First-principles data

DFT-r2SCAN gives MgCN$_2$ [#194] (remark: without LO-TO splitting) a highest optical phonon frequency at Γ of 2287 1/cm.
DFT-PBEsol gives CaBiBO4 [C2/m] (remark: without LO-TO splitting) a highest optical phonon frequency at Γ of 1337 1/cm.